DFT results

Within HSE06 (relaxed in HSE06), F_O in a-InGaZnO₄ (threefold O site in the pristine host, with Ga at 1.83 Å and Zn at 1.93 and 1.96 Å) (remark: a learned potential made the glass; not checked against measurements; one site in one model) is found to have a ΔE_rxn of O vacancy filling (½F₂ reference, charge 0 → +1, EF = EC, negative when favored) of -4.21 eV and a ΔE_rxn of O vacancy filling (½F₂ reference, charge +2 → +1, EF = EC, negative when favored) of -3.70 eV.

The reaction OH* + PhPO3H2 → C6H6O3P* + H2O (PhPO3H2 = phenylphosphonic acid) on amorphous Al₂O₃ surface bearing 7.2 OH groups per nm² (1.11 nm² surface unit cell, gas-phase pressure of 10 Pa) was studied in transition-state theory on optB88-vdW//r2SCAN+rVV10 (remark: not checked against measurements; one patch of a glass that a learned potential made; the slab has a lower form; with estimated vibrations), where its Arrhenius desorption energy E_des of the gaseous product, T = 250 °C equals 0.96 eV and its common logarithm of k_des in s⁻¹ for the volatile product at 250 °C equals 7.2.

Within DFT (r2SCAN), an O atom (bonded to 2 In, 1 Ga and 1 Zn at 1.81 to 2.35 Å) in amorphous 1:1:2 indium-gallium-zinc oxide (defect-free, melt-quenched sample 4) (remark: such values missed their lab check; a learned potential made the glass) is found to have an oxygen-17 quadrupolar coupling C_Q of -3.66 MHz and an EFG tensor asymmetry of 0.18.

Within r2SCAN+rVV10, one CO molecule in porous organosilicate glass (SiCOH) with two methyl groups to three Si (modelled as Si27C18O45H54) (remark: not checked against measurements; the glass is a bond-switching model; in some cells what the saddle joins is unconfirmed, or a lower path may be missing, or the top is approximate, as no saddle converged, or the gas only turns or shifts at the saddle) is found to have a median permeation barrier over 5 cells (highest point on the lowest-barrier path through the glass, relative to the free gas) of -0.13 eV, an E_top − E_gas for permeation, ZPE included (highest point of the easiest path through the glass above the free-gas level, 5-cell median) of -0.12 eV, a median Ea for diffusion (highest transition state on the easiest route through the glass vs. the most stable site, n = 5 cells) of 0.11 eV and a ZPE-corrected diffusion barrier (highest point on the lowest-barrier path through the glass, relative to the most stable site, median of 5 cells) of 0.10 eV.

Within transition-state theory on r2SCAN+rVV10, the reaction Hf(OtBu)4 → C16H35HfO4* + H* (by C-H scission; Hf(OtBu)4 = tetrakis(tert-butoxo)hafnium) at a full inhibitor layer of ethanol (bound by EtOH → C2H5O* + ½ H2; 4.7 per nm²) on clean Cu(111) (1.48 nm² surface unit cell, gas-phase pressure of 10 Pa) (remark: not checked against measurements; an unconfirmed saddle; assumes that the H is carried off; the inhibitors move aside, over an unknown barrier; with estimated vibrations) is found to have a log10 of the site-normalised net rate (s⁻¹) at 150 °C, parallel reactions not considered of -13.3, a log10 of the site-normalised net rate (s⁻¹) at 250 °C, parallel reactions not considered of -11.9 and a log10 of the site-normalised net rate (s⁻¹) at 350 °C, parallel reactions not considered of -10.8.

A C atom (bonded to 3 Si at 1.78 to 1.79 Å; 0.0 Å from the defect's centre; 0.8 Å into the 4H-SiC from the interface at the C face (000-1) of 4H-SiC) at a C dangling bond (backed by three Si) (charge -1; 0.8 Å into the 4H-SiC from the interface at the C face (000-1) of 4H-SiC) in a stack of model 3 of the polar SiO₂/4H-SiC interfaces was studied in PBEsol ΔSCF on HSE06 geometries (remark: atoms' shifts narrowly missed their lab check; one small model of the interface), where its shift in the carbon 1s core-electron binding energy from its mean inside the pristine 4H-SiC equals -2.15 eV, its initial-state C 1s CLS vs. the mean line of the defect-free 4H-SiC interior equals -2.13 eV and its core-hole relaxation contribution to the C 1s chemical shift vs. the defect-free 4H-SiC interior average equals -0.02 eV.

the H₂PO₄⁻-assisted reaction Si(OH)₂F-OSiH₃ + H2O (aq, Si-O cleavage, SiO₂ cluster model) (3 extra explicit H2O, [etchant] = 1 M, associative pathway) was studied in LC-ωPBE-D3(BJ)/SMD//B3LYP-D4 (remark: this method missed its lab check; in ωB97M-V/SMD it lies below a neighboring minimum, so is no barrier from that side), where its relative free energy of the second transition structure (H transfer) at 25 °C, with the sum of the isolated reactants set to zero equals 28.1 kJ mol⁻¹.

Within ωB97M-V/SMD//B3LYP-D4 with no outer waters, [Zn(C₂H₄NO₂)(H₂O)₄]⁺ dissolved in water (octahedral, singlet, ligand bound by 1 O on N and 1 carbonyl O, protonated at amide N; ligand, in any protonation state: acetohydroxamate) is found to have a HOMO level of -8.614 eV, an energy of the lowest unoccupied molecular orbital (which may be diffuse) of 0.472 eV, a solvation energy from a continuum solvent model of -299.8 kJ mol⁻¹ and an electric dipole moment with respect to the center of mass of 3.21 D.

aqueous [Ni(C2O4)(OH)(H2O)3]⁻ (octahedral, triplet, ligand bound by 2 carboxyl O; ligand, in any protonation state: oxalate) was studied in ωB97M-V/SMD//B3LYP-D4 with no outer waters, where its lowest Ni–O(carboxyl) Wiberg bond index equals 0.17, its max WBI(Ni–O_carboxyl) equals 0.18, its WBI(Ni–OH) equals 0.27, its WBI_min(Ni–OH2) equals 0.13 and its Ni–H₂O Wiberg bond order (highest value) equals 0.14.

the gas-phase dissociative electron attachment e⁻ + BMe2(OMe) → BMe2⁻ + OCH3 was studied in ωB97M-V//ωB97X-D3(BJ) (remark: not checked against measurements), where its reaction threshold energy from thermochemistry at 0 K equals 5.80 eV.

Within r2SCAN on HSE06 geometries, the Au–C complex (Au_Si–Cᵢ) in c-Si (charge -2, spin 1/2, about Cs symmetry, nucleus: Au with 5 Si at 2.42 to 2.52 Å, part of the defect, 3.48 Å from the atom with the most spin) (remark: another electronic state than HSE06's) is found to have a Voronoi atomic spin population ρ of 0.102 electrons.

an isolated pair of neutral Cd and W atoms (lowest electronic state found, relative to the separate atoms) was studied in scalar-relativistic CCSD(T) (remark: not checked against measurements; lacks spin-orbit coupling, which matters here), where its interaction energy at a separation of 1.1 Å equals 168.0 eV, its interaction energy at a separation of 1.2 Å equals 109.5 eV, its interaction energy at a separation of 1.3 Å equals 72.55 eV, its interaction energy at a separation of 1.4 Å equals 48.75 eV, its interaction energy at a separation of 1.5 Å equals 33.23 eV and its interaction energy at a separation of 1.6 Å equals 22.52 eV.